{"formula": "CH₃CH(CH₃)OH(ads) → CH₃CH(CH₂)OH(ads) + H(ads) on Rh(111) at a PF₃ precoverage of 3.0 nm⁻²", "case": "1.01 nm² cell", "xc": "harmonic transition-state theory on optB88-vdW//rev-vdW-DF2", "remark": "the same calculation in rev-vdW-DF2 missed its lab check on clean surfaces' barriers; any barrier to entering the layer is left out; may be too fast, as any rise to the separated fragments isn't counted", "log10 of the reaction probability per collision from the gas (300 °C, if the layer doesn't block it)": -2.1}
{"formula": "the reaction HF* → F* + H* on Mo(110) precovered with 7.1 F per nm²", "case": "1.12 nm² cell", "xc": "harmonic transition-state theory on RPBE//rev-vdW-DF2", "remark": "any barrier to entering the layer is left out", "log10 of the reaction probability per collision from the gas (300 °C, if the layer doesn't block it)": -7.9}
{"formula": "C₂H₄(ads) → CH₂CH(ads) + H(ads) on Ir(111) at a CH₃C precoverage of 3.9 nm⁻²", "case": "1.03 nm² cell", "xc": "harmonic transition-state theory on RPBE//rev-vdW-DF2", "remark": "any barrier to entering the layer is left out", "log10 of the reaction probability per collision from the gas (300 °C, if the layer doesn't block it)": -7.6}
{"formula": "the reaction Ru(PhEt)(chd)* → Ru(cyclo[C(CHCH3)CHCHCHCHCH])(chd)* + H* on Ru(0001) precovered with 7.5 O per nm²", "case": "1.59 nm² cell, PhEt: ethylbenzene, chd: 1,3-cyclohexadiene", "xc": "harmonic transition-state theory on r2SCAN+rVV10//rev-vdW-DF2", "remark": "the same calculation in rev-vdW-DF2 missed its lab check on clean surfaces' barriers; any barrier to entering the layer is left out; may be too fast, as any rise to the separated fragments isn't counted", "log10 of the reaction probability per collision from the gas (300 °C, if the layer doesn't block it)": 0.0}
{"formula": "reaction TiCpCl3* → Ti(cyclo[CCHCHCHCH])Cl3* + H* on Si-terminated C54-TiSi2(111) precovered with 7.3 CH3 per nm²", "case": "1.36 nm² cell", "xc": "harmonic transition-state theory on rev-vdW-DF2", "remark": "this method missed its lab check on clean surfaces' barriers; the surface itself rearranges; counts from the reactant's rearranged layer; the top may be too high, as its layer is in a higher form than the reactant's; may include a further rebuilding of the surface; may be too fast, as any rise to the separated fragments isn't counted", "log10 of the reaction probability per collision from the gas (300 °C, if the layer doesn't block it)": -18.5}
{"formula": "reaction Ru(tmm)(CO)3* → Ru(CH2C(CH)CH2)(CO)3* + H* on Al-terminated RuAl(100) precovered with 1.9 tmm per nm²", "case": "1.61 nm² cell, tmm: trimethylenemethane", "xc": "harmonic transition-state theory on RPBE//rev-vdW-DF2", "remark": "any barrier to entering the layer is left out; may be too fast, as any rise to the separated fragments isn't counted", "log10 of the reaction probability per collision from the gas (300 °C, if the layer doesn't block it)": -16.8}
{"formula": "reaction Cu(dmap)2* → Cu(dmap)* + dmap* on Al-terminated θ-CuAl2(001) precovered with 1.6 dmap per nm²", "case": "1.83 nm² cell, dmap: 1-dimethylamino-2-propoxide", "xc": "harmonic transition-state theory on RPBE//rev-vdW-DF2", "remark": "the surface itself rearranges; the layer rearranges into a higher form than its reference, and a lower one may exist; the barrier may be far too high, as the top wasn't joined to the reactant; no saddle, as the path falls straight to the products; may be too fast, as any rise to the separated fragments isn't counted", "log10 of the reaction probability per collision from the gas (300 °C, if the layer doesn't block it)": -15.4}